First-principles data

We ran DFT (r2SCAN) on ScNiGa2 (Cmcm) and found that its electrical resistivity of a square nanowire 8 nm wide at 300 K (r2SCAN) is 24.9 μΩ·cm.
We ran DFT (r2SCAN) on Y2Cu9Zn8 (R-3m) and found that its electrical resistivity of a square nanowire 8 nm wide at 300 K (r2SCAN) is 32.9 μΩ·cm.
When TlCu2S2 (I4/mmm) is calculated with DFT (r2SCAN), the electrical resistivity of a square nanowire 8 nm wide at 300 K (r2SCAN) is 49.0 μΩ·cm.
We ran DFT (r2SCAN) on RuRh3Be16Al4 (R3m) and found that its electrical resistivity of a square nanowire 8 nm wide at 300 K (r2SCAN) is 61.2 μΩ·cm.
When Ti6B2C3O2 (R-3m) is calculated with DFT (r2SCAN), the electrical resistivity of a square nanowire 8 nm wide at 300 K (r2SCAN) is 26.3 μΩ·cm.
We ran DFT (r2SCAN) on Hf2Nb9Tc (Pmm2) and found that its electrical resistivity of a square nanowire 8 nm wide at 300 K (r2SCAN) is 37.4 μΩ·cm.
When CaCu9Zn4 (I4/mcm) is calculated with DFT (r2SCAN), the electrical resistivity of a square nanowire 8 nm wide at 300 K (r2SCAN) is 19.3 μΩ·cm.
We ran DFT (r2SCAN) on Lu3GaSe2 (Immm) and found that its electrical resistivity of a square nanowire 8 nm wide at 300 K (r2SCAN) is 46.0 μΩ·cm.
When Hf2AlC MAX phase is calculated with DFT (r2SCAN), the electrical resistivity of a square nanowire 8 nm wide at 300 K (r2SCAN) is 21.9 μΩ·cm.
When H-phase Ti2AlC is calculated with DFT (r2SCAN), the electrical resistivity of a square nanowire 8 nm wide at 300 K (r2SCAN) is 16.8 μΩ·cm.
We ran DFT (r2SCAN) on HfGe (Cmcm) and found that its electrical resistivity of a square nanowire 8 nm wide at 300 K (r2SCAN) is 43.9 μΩ·cm.
We ran DFT (r2SCAN) on C15 CaAl2 (Fd-3m) and found that its electrical resistivity of a square nanowire 8 nm wide at 300 K (r2SCAN) is 27.1 μΩ·cm and its weight resistivity due to phonon scattering (T = 300 K) is 24.9 μΩ cm g/cm³.
We ran DFT (r2SCAN) on MgCuGe (P4/nmm) and found that its electrical resistivity of a square nanowire 8 nm wide at 300 K (r2SCAN) is 20.2 μΩ·cm.
When Dy2CdGe2 (P4/mbm) is calculated with DFT (r2SCAN), the electrical resistivity of a square nanowire 8 nm wide at 300 K (r2SCAN) is 48.9 μΩ·cm.
We ran DFT (r2SCAN) on LiHfCdB3 (P-3m1) and found that its electrical resistivity of a square nanowire 8 nm wide at 300 K (r2SCAN) is 26.2 μΩ·cm.
When PtGa (P213) is calculated with DFT (r2SCAN), the electrical resistivity of a square nanowire 8 nm wide at 300 K (r2SCAN) is 64.1 μΩ·cm.
We ran DFT (r2SCAN) on ScZr2N3 (P-3m1) and found that its electrical resistivity of a square nanowire 8 nm wide at 300 K (r2SCAN) is 25.5 μΩ·cm.
We ran DFT (r2SCAN) on Ta2V3Al (P63/mmc) and found that its electrical resistivity of a square nanowire 8 nm wide at 300 K (r2SCAN) is 113.4 μΩ·cm.
We ran DFT (r2SCAN) on SiBC2 (P-4m2) and found that its electrical resistivity of a square nanowire 8 nm wide at 300 K (r2SCAN) is 18.4 μΩ·cm.
We ran DFT (r2SCAN) on Mg2Ni9Ge8 (P-31m) and found that its electrical resistivity of a square nanowire 8 nm wide at 300 K (r2SCAN) is 20.7 μΩ·cm.
We ran DFT (r2SCAN) on TiV4Al2C3 (R-3m) and found that its electrical resistivity of a square nanowire 8 nm wide at 300 K (r2SCAN) is 23.0 μΩ·cm.
We ran DFT (r2SCAN) on ScZrNb4Cu3 (P4/nmm) and found that its electrical resistivity of a square nanowire 8 nm wide at 300 K (r2SCAN) is 43.7 μΩ·cm.
When Pd2Ga (Pnma) is calculated with DFT (r2SCAN), the electrical resistivity of a square nanowire 8 nm wide at 300 K (r2SCAN) is 22.3 μΩ·cm.
When VB2 (I41/amd) is calculated with DFT (r2SCAN), the electrical resistivity of a square nanowire 8 nm wide at 300 K (r2SCAN) is 20.7 μΩ·cm.
We ran DFT (r2SCAN) on TiNb2 (P-3m1) and found that its electrical resistivity of a square nanowire 8 nm wide at 300 K (r2SCAN) is 43.9 μΩ·cm.
When ScCuAl4 (P4/mmm) is calculated with DFT (r2SCAN), the electrical resistivity of a square nanowire 8 nm wide at 300 K (r2SCAN) is 24.4 μΩ·cm.
We ran DFT (r2SCAN) on Ni2CuAl (I4/mmm) and found that its electrical resistivity of a square nanowire 8 nm wide at 300 K (r2SCAN) is 9.3 μΩ·cm.
We ran DFT (r2SCAN) on TiVB2 (Amm2) and found that its electrical resistivity of a square nanowire 8 nm wide at 300 K (r2SCAN) is 14.3 μΩ·cm.
When Sc2AsTe (P63/mmc) is calculated with DFT (r2SCAN), the electrical resistivity of a square nanowire 8 nm wide at 300 K (r2SCAN) is 29.7 μΩ·cm.
We ran DFT (r2SCAN) on LaNiC2 (Amm2) and found that its electrical resistivity of a square nanowire 8 nm wide at 300 K (r2SCAN) is 72.0 μΩ·cm.
We ran DFT (r2SCAN) on Pt3In2Sb (Cmcm) and found that its electrical resistivity of a square nanowire 8 nm wide at 300 K (r2SCAN) is 27.7 μΩ·cm.
We ran DFT (r2SCAN) on Ni2Be2P (P3m1) and found that its electrical resistivity of a square nanowire 8 nm wide at 300 K (r2SCAN) is 20.0 μΩ·cm.